Simulation summary

Within r²SCAN with spin-orbit coupling, Hg1 O2 Pt1 in #12 is found to have a signed inversion gap at the r2SCAN level (positive if normal, negative if inverted) of 1.77 eV.
Within SCAN, Pb2Rh2O7 in Fd-3m is found to have an average volume per atom of 11.9 A^3/atom.
Br5 Ca4 Sb1 in #12 was studied in r²SCAN's bands fitted to HSE06's (with spin-orbit coupling), where its E_g used (HSE06+SOC) equals 1.97 eV.
As3 Se2 in #166 was studied in G₀W₀@r²SCAN, where its G0W0 quasiparticle lifetime of electrons 2 eV above the Fermi level equals 17.9 fs, its single-shot GW inelastic MFP of excited electrons at 2 eV equals 11.8 nm, its single-shot GW inelastic MFP of excited electrons at 5 eV equals 1.7 nm, its inelastic lifetime τ of 2 eV holes in the G0W0 approximation equals 4.5 fs and its G0W0 hole inelastic mean free path at 2 eV equals 3.0 nm.
Ir3 O20 Sn7 in #65 was studied in r²SCAN, where its ΔE_f equals -1.53 eV per atom.
Within PBEsol, with the gap widened to HSE06's, wurtzite GaN is found to have an electronic dielectric constant with a scissor shift to the HSE06 band gap of 5.2 and a total (electronic + ionic) dielectric constant with the gap shifted to that of HSE06 of 9.8.
Within derived from first-order quasi-harmonic phonons in HSE06 (with r²SCAN's k-mesh correction), Ba1 Ge3 O17 Si2 Y4 in #2 is found to have an absolute difference between the HSE06 mean linear thermal expansion coefficient from 300 to 1000 K and 5 × 10⁻⁶/K of 0.1 10⁻⁶/K.
Within r²SCAN, Ir1 Ni3 Zn4 in #123 is found to have a room-temperature resistivity of 9.5 micro-ohm cm.